Computed values

tetragonal rutile SnO$_2$, Mg-for-Sn substitution, charge 0, spin 1, about C2v symmetry, nucleus: Sn with 6 O at 2.05 to 2.08 Å, 4.82 Å from the atom with the most spin, mean of 4 alike
functional: DFT-HSE06
remark: the isotropic part lacks core polarization
isotropic component of the tin-119 hyperfine tensor: 6.73 MHz
¹¹⁹Sn dipolar hyperfine coupling T (A∥ = a$_{iso}$ + 2T): -0.38 MHz